Simulation summary

Crystal & Symmetry & Case & Method & Remark & Result \\
\hline
Pd$_{4}$SrO$_{8}$ & R-3m, #166 & under biaxial strain of +3% in the (0001) plane & DFT (LDA) & doubtful: the average over energy may be far from the value at the Fermi level itself, and can even change the other way & density of states within about 0.4 eV of the Fermi level 0.746 states/eV per atom \\
FePt2Co & Pmmm & - & DFT-r2SCAN & without LO-TO splitting & top optical phonon 235 cm-1 \\
CS2 & Pnma & - & HSE06+D3 & - & calculated band gap 4.16 eV \\
Cd2SnPbPAs3 & P1 & +3% biaxial strain in the (001) plane & PET-OMat-S (machine-learned potential) & - & energy relative to the unstrained cell 9.059 meV/atom; mean in-plane stress, positive in tension 1.568 GPa \\
Cu$_{4}$AuAg & C2/m, #12 & - & PET-MAD-S 1.6 (machine-learned potential) & - & volume 13.6 Å³/atom \\
Cu$_{4}$O$_{3}$ & I4$_{1}$/amd, #141 & uniaxially strained by +1.5% along [100] & DFT-HSE06 & - & net moment 0.29 μB/atom \\
carbon dioxide & Pnma, #62 & under 1 GPa & DD-RSH-CAM & - & calculated smallest direct gap 12.27 eV \\
SrCa3Ru2Ga2 & Cm & - & DFT-PBEsol & - & calculated band gap 0.00 eV \\
Ni$_{2}$La$_{2}$O$_{5}$ & C2/c, #15 & under 4 GPa & DFT-PBEsol & - & density of states within about 0.4 eV of the Fermi level 0.263 states/eV per atom; spin polarisation near the Fermi level -32.61 %; largest spin moment on one atom 0.896 μB \\
AlMo$_{3}$Nb$_{3}$Ta & R3, #146 & under biaxial strain of -1.5% in the (11-20) plane & DFT-r2SCAN & - & calculated band gap 0.00 eV \\
BaSrAl4S8 & C222 & +1% biaxial strain in the (100) plane & DFT-r2SCAN & - & volume 25.1 Å³/atom \\
AgGe2As3 & Imm2 & - & DFT-HSE06 & - & density of states within about 0.2 eV of the Fermi level 0.090 states/eV per atom \\
Al$_{2}$Ga$_{3}$ScN$_{6}$ & C222, #21 & - & DFT-r2SCAN & - & elastic Debye temperature 649.4 K \\
BiRh$_{2}$AsS$_{2}$ & P2$_{1}$, #4 & - & DFT-HSE06 & - & calculated band gap 1.11 eV \\
SnH3BrClF & Pnma & - & r²SCAN+rVV10 & - & energy of formation -0.40 eV/atom \\
TiBaS$_{4}$ & C2/c, #15 & under biaxial strain of -1% in the (100) plane & DFT-PBEsol & doubtful & mean electron mass 2.26 m_e \\
NiLaCd$_{2}$ & Cmcm, #63 & uniaxially strained by -0.75% along [010] & DFT-PBEsol & - & density of states within about 0.2 eV of the Fermi level 0.488 states/eV per atom; energy relative to the unstrained cell 0.461 meV/atom; uniaxial stress, positive in tension -0.788 GPa \\
Zn$_{2}$Hg$_{2}$S$_{3}$Se & R3m, #160 & - & Stillinger-Weber (force field) & - & bulk modulus 76 GPa \\
Ni$_{5}$Co & P2/m, #10 & under biaxial strain of +1.5% in the (100) plane & SOGGA11 & - & density of states within about 0.2 eV of the Fermi level 1.687 states/eV per atom; spin polarisation near the Fermi level -78.03 %; largest spin moment on one atom 1.776 μB; energy relative to the unstrained cell 3.479 meV/atom; mean in-plane stress, positive in tension 4.370 GPa \\
SrCu3Ge4O12 & Im-3 & - & vdW-DF2 & - & volume 10.7 Å³/atom \\
PbGe$_{3}$C & Imm2, #44 & lattice fixed to that of SnGe$_{3}$C & DFT-r2SCAN & - & mean distance to the nearest neighbour 2.271 Å; mean distance from the Pb site to its 8 nearest neighbours 3.082 Å \\
InBiS$_{3}$ & Cmc2$_{1}$, #36 & - & PET-OMAD-S+D3(BJ) (machine-learned potential) & - & volume 25.1 Å³/atom \\
Al$_{4}$InAs$_{4}$Sb & I-4m2, #119 & lattice fixed to that of GaAl$_{4}$As$_{4}$Sb & DFT-PBEsol & - & bulk modulus 77 GPa \\
Hf3Pd5 & P4/mmm & - & DFT-PBEsol & without LO-TO splitting & top optical phonon 187 cm-1 \\